When Na2MnInF7 [Ima2, No. 46] is calculated with DFT (r2SCAN), the net magnetic moment is 0.00 μB per atom.
When Ga3P2As [Cm, No. 8] (ordered Imm2 structure) is calculated with PET-OMat-S (machine-learned potential), the energy relative to the Cm order is -2.400 meV/atom.